First-principles data

Formula  Symmetry  System  measured  Functional  Remark  Result
GeSiO4  P21  -0.75% biaxial strain in the (001) plane  -  GGA-PBE  -  CBM effective mass 0.57 m0
Sn2Hf4C3Ge3  P3m1  -  -  GGA-PBEsol  doubtful: it includes the strain energy of another functional's geometry  ΔEf 0.29 eV atom⁻¹
SnSi2O6  #5  under uniaxial strain of +3% in the [100] direction  -  rigid-ion Morse (force field)  -  ΔE vs. the undeformed cell 2.098 meV atom⁻¹; uniaxial stress σ (positive in tension) 1.702 GPa
ordered PbZr0.5Ti0.5O3  #25  (001) biaxial strain, ε = -1%  -  GGA-PBEsol  -  lowest zone-center optical phonon frequency (negative if imaginary) 48.54 1/cm
W2Ta intermetallic  #139  -  -  GGA-PBEsol  -  ΔEf -0.11 eV atom⁻¹
Na2AgI3 (sodium silver iodide)  #164  -  -  SevenNet-0 (machine-learned potential)  -  V/N 32.7 A^3/atom
NbWMo2  P2/m  +2% biaxial strain in the (001) plane  -  revTPSS  -  DOS within ~0.2 eV of EF 0.467 states/eV per atom; mean Fermi speed 7.115 10⁵ m/s; ΔE vs. the undeformed cell 16.01 meV atom⁻¹; average in-plane stress (tensile positive) 8.035 GPa
ZrPtSi (zirconium platinum silicide)  #216  -1.5% biaxial (001) strain at constant perpendicular cell length  -  GW (G₀W₀@LDA)  -  calculated band-gap energy 1.66 eV
ordered Sb2Se0.5S0.5  #164  cell parameters taken from Bi4SeS  -  r2SCAN+D3(BJ)  doubtful  DOS within ~0.4 eV of EF 0.431 states/eV per atom
Co2SiGe  P4/mmm  +2% uniaxial strain along [110], other dimensions held  -  LDA  -  DOS within ~0.2 eV of EF 0.928 states/eV per atom; mean Fermi speed 2.896 10⁵ m/s; spin polarisation of the electronic states near the Fermi level -34.17 %; highest spin magnetic moment among all atomic sites 0.384 Bohr magnetons; ΔE vs. the undeformed cell 2.581 meV atom⁻¹; uniaxial stress σ (positive in tension) 3.984 GPa
La2Au2GeIn  #156  +3% [1-100] uniaxial strain, lateral dimensions fixed  -  GGA-PBEsol  -  DOS within ~0.2 eV of EF 0.719 states/eV per atom; ΔE vs. the undeformed cell 8.636 meV atom⁻¹; uniaxial stress σ (positive in tension) 3.621 GPa
ordered Na0.5Li0.5YS2  #8  -  -  GGA-PBEsol  -  V/N 20.7 A^3/atom
HfTe2 (hafnium telluride)  #164  -  -  GGA-PBE  -  calculated band-gap energy 0.00 eV
ordered PtSe1.25Te0.75  #156  -  -  rev-vdW-DF2  -  ΔEf -0.35 eV atom⁻¹
Ni3Pd intermetallic  #194  -  -  MEAM (force field)  -  Debye temperature (elastic) 410.8 K
AlTaSe4 (aluminum tantalum selenide)  #109  -  -  GGA-PBEsol  -  ΔEf -0.58 eV atom⁻¹
In3NPAs  #156  -  -  HSE06  -  calculated band-gap energy 0.00 eV
Al2O3  Pna21  +4.5% shear strain between [001] and [010]  -  GGA-PBE  -  mean nearest-neighbour (NN) spacing 1.813 Å; shortest O–X distance (X in the first shell) 1.756 Å; largest O–ligand distance in the first coordination shell 2.390 Å
ordered W0.5Mo0.5S1.5Se0.5  #156  (0001) biaxial strain, ε = -1.5%  -  HSE06@PBE  -  calculated band-gap energy 1.25 eV
Rb2BrI  P4/mmm  on the lattice of Cs2BrI  -  GGA-PBEsol  -  mean nearest-neighbour (NN) spacing 3.725 Å; mean Rb-site bond distance (CN = 6) 3.726 Å
BiPd intermetallic  #194  under uniaxial strain of +1.6% in the [1-100] direction  -  RPBE  -  DOS within ~0.2 eV of EF 0.484 states/eV per atom; mean Fermi speed 8.484 10⁵ m/s
CdCl2-type CdBr2  #166  -  formation enthalpy = -316.2 kJ/mol (C19, 298.15 K)  PBE+D3(BJ)  -  ΔEf -1.07 eV atom⁻¹
rock salt BeS  -  -  -  HSE06@PBE  -  calculated minimum direct band gap 5.429 eV
wurtzite AlP  P63mc  on the lattice of GaP  -  GGA-PBEsol  without LO-TO splitting  top zone-centre optical mode 443 1/cm